DFT results

Within TM, Ba2ZnO3 (space group C2/c) (remark: doubtful: it includes the strain energy of another functional's geometry) is found to have a formation energy per atom of -2.33 eV/atom. Ag2SiS3 (space group Cmc21) was studied in LAK (remark: doubtful: it includes the strain energy of another functional's geometry), where its formation energy per atom equals -0.55 eV/atom. BaZn2Si2O7 (space group Cmcm) was studied in LDA (remark: doubtful: it includes the strain energy of another functional's geometry), where its formation energy per atom equals -2.77 eV/atom. Within RPA@r2SCAN, thortveitite (Sc2Si2O7) is found to have a formation energy per atom of -3.47 eV/atom. Zr2Pt3Se10 (space group C2/m) was studied in r2SCAN+D3(BJ), where its formation energy per atom equals -0.87 eV/atom. V2WMo2 (space group R-3m) was studied in PET-OMAD-S (machine-learned potential), where its formation energy per atom equals -0.11 eV/atom. WCr4 (space group I4/m) was studied in OFR2 (remark: doubtful: it includes the strain energy of another functional's geometry), where its formation energy per atom equals 0.10 eV/atom. Within SOGGA, Pd12TeSeS2 (space group Imm2) (remark: doubtful: it includes the strain energy of another functional's geometry) is found to have a formation energy per atom of -0.20 eV/atom. Hf3Te (space group I-4) was studied in optPBE-vdW, where its formation energy per atom equals -0.29 eV/atom. Within r²SCAN, MgIn2 (space group Cm) is found to have a formation energy per atom of -0.05 eV/atom. HfZrCu3 (space group Cmcm) was studied in optB88-vdW (remark: doubtful: it includes the strain energy of another functional's geometry), where its formation energy per atom equals -0.17 eV/atom. Within r2SCAN+SOC, Zr2WGe2 (space group P4/mbm) is found to have a formation energy per atom of -0.65 eV/atom. Within PET-OMat-S+D3(BJ) (machine-learned potential), a sheet of ScSbSe2Te (space group Cm) (1 layer) is found to have a formation energy per atom of -0.80 eV/atom. Within PET-OMAD-S (machine-learned potential), Al2SbAs (space group Cmmm) is found to have a formation energy per atom of -0.20 eV/atom. PdBiTe (space group P213) was studied in r²SCAN, where its formation energy per atom equals -0.35 eV/atom. MgCd3HgSeTe4 (space group Cm) was studied in LAK (remark: doubtful: it includes the strain energy of another functional's geometry), where its formation energy per atom equals -0.58 eV/atom. Within r2SCAN+D3(BJ)-ATM, BaMo3Se3 (space group P6_3/m) (remark: doubtful: it includes the strain energy of another functional's geometry) is found to have a formation energy per atom of -0.98 eV/atom. Within HSE06, CsI2Br (space group Pnma) is found to have a formation energy per atom of -1.08 eV/atom. Ba2Ti3Se8 (space group C2/m) was studied in r²SCAN, where its formation energy per atom equals -1.57 eV/atom. Within PET-OMAD-S (machine-learned potential), TaGeTe4 (space group Cmc2_1) (remark: doubtful: it includes the strain energy of another functional's geometry) is found to have a formation energy per atom of -0.20 eV/atom. Within PET-OMAD-S (machine-learned potential), CuZrP2 (space group P4/nmm) is found to have a formation energy per atom of -0.90 eV/atom. Ba2SrAu6 (space group P6/mmm) was studied in HSE06 (remark: doubtful: it includes the strain energy of another functional's geometry), where its formation energy per atom equals -0.70 eV/atom. Within MACE-MPA-0 (machine-learned potential), MgYSn2 (space group I4/mmm) is found to have a formation energy per atom of -0.42 eV/atom. Within PET-OMat-S (machine-learned potential), Mn3Co2Te6 (space group R-3) is found to have a formation energy per atom of -0.14 eV/atom.